First-principles data

tetragonal CuAl2 (I4/mcm, No. 140), interstitial nitrogen (N_i) diffusion by RPBE on rescaled r2SCAN geometries (remark: not checked against measurements) → classical migration barrier in the [001] direction (no zero-point correction) 1.51 eV, activation energy for migration parallel to [001] including r2SCAN zero-point energy 1.47 eV
hexagonal Ru (P6_3/mmc, No. 194), interstitial phosphorus (P_i) diffusion by RPBE on rescaled r2SCAN geometries (remark: not checked against measurements; the small cell strains the interstitial, raising its energy; the small cell strains the saddle, raising its energy) → classical migration barrier in the [001] direction (no zero-point correction) 0.88 eV, activation energy for migration parallel to [001] including r2SCAN zero-point energy 0.86 eV
hexagonal Ti (P6_3/mmc, No. 194), interstitial nitrogen (N_i) diffusion by r2SCAN+rVV10 on rescaled r2SCAN geometries (remark: the same calculation in r2SCAN missed its lab check on diffusivities) → classical migration barrier in the [001] direction (no zero-point correction) 2.51 eV, activation energy for migration parallel to [001] including r2SCAN zero-point energy 2.48 eV